Simulation summary

According to GGA-PBEsol, SrN6 [P2_1/m] (on the lattice of BaN6) has a calculated lowest direct bandgap of 3.966 eV.